Mn₃MoN₄ (Pnma, #62) was studied in r2SCAN, where its maximum local magnetic moment equals 3.67 μB, its μ_0M_s equals 0.00 T and its energy of the lowest non-ferromagnetic order relative to the ferromagnetic state equals -282 meV per magnetic atom.
TiNb₃Se₆ (P6₃22, #182) was studied in r²SCAN+rVV10, where its maximum local magnetic moment equals 0.82 μB, its μ_0M_s equals 0.00 T, its spin polarization ratio at the Fermi energy (absolute value) equals 0.00 % and its energy of the lowest non-ferromagnetic order relative to the ferromagnetic state equals -61 meV per magnetic atom.
chromium(II) sulfide (P4₂/mmc, #131) was studied in r2SCAN, where its maximum local magnetic moment equals 3.31 μB, its μ_0M_s equals 0.00 T and its energy of the lowest non-ferromagnetic order relative to the ferromagnetic state equals -28 meV per magnetic atom. Experiment gives CrS (monoclinic, C2/c) an ordered moment of 3.4 μB (for Cr, neutron diffraction).
Within r²SCAN+U, Y4Co3IO14 (R-3m) (remark: the magnetic order is undecided) is found to have a maximum local magnetic moment of 2.03 μB, a μ_0M_s of 0.09 T and an energy of the lowest non-ferromagnetic order relative to the ferromagnetic state of -16 meV per magnetic atom.
AgFe₅O₈ (P4₃32, #212) was studied in r²SCAN+U, where its maximum local magnetic moment equals 3.92 μB, its μ_0M_s equals 0.38 T and its energy of the lowest non-ferromagnetic order relative to the ferromagnetic state equals -240 meV per magnetic atom.
Sc4Ni2In3Si (P2/m) was studied in r2SCAN (remark: the magnetic order is undecided), where its maximum local magnetic moment equals 0.24 μB, its μ_0M_s equals 0.01 T, its spin polarization ratio at the Fermi energy (absolute value) equals 2 % and its energy of the lowest non-ferromagnetic order relative to the ferromagnetic state equals 0.0 meV per magnetic atom.
Tc2MnB (Cmcm) was studied in r2SCAN, where its maximum local magnetic moment equals 3.10 μB, its μ_0M_s equals 0.00 T, its spin polarization ratio at the Fermi energy (absolute value) equals 0.00 % and its energy of the lowest non-ferromagnetic order relative to the ferromagnetic state equals -195 meV per magnetic atom.
Within HSE06, Cd₃MnFe₄Ga₄S₁₆ (P1, #1) (remark: the magnetic order is undecided) is found to have a maximum local magnetic moment of 4.32 μB, a μ_0M_s of 0.09 T and an energy of the lowest non-ferromagnetic order relative to the ferromagnetic state of -303 meV per magnetic atom.
Within r2SCAN, FeCo₂Ni (Fm3̄m, #225) is found to have a maximum local magnetic moment of 2.94 μB, a μ_0M_s of 1.87 T, a spin polarization ratio at the Fermi energy (absolute value) of 59 % and an energy of the lowest non-ferromagnetic order relative to the ferromagnetic state of 197 meV per magnetic atom.
Within r2SCAN, BaFe₄As₄ (Pmm2, #25) is found to have a maximum local magnetic moment of 2.81 μB, a μ_0M_s of 0.00 T, a spin polarization ratio at the Fermi energy (absolute value) of 0.00 % and an energy of the lowest non-ferromagnetic order relative to the ferromagnetic state of -126 meV per magnetic atom.
Within r2SCAN, VCr₂Cu (Cmme, #67) is found to have a maximum local magnetic moment of 2.44 μB, a μ_0M_s of 0.00 T, a spin polarization ratio at the Fermi energy (absolute value) of 0.00 % and an energy of the lowest non-ferromagnetic order relative to the ferromagnetic state of -185 meV per magnetic atom.
Within r²SCAN+rVV10, CrZrSe₃F (P3m1, #156) (remark: the magnetic order is undecided) is found to have a maximum local magnetic moment of 2.99 μB, a μ_0M_s of 0.30 T and an energy of the lowest non-ferromagnetic order relative to the ferromagnetic state of 0.0 meV per magnetic atom.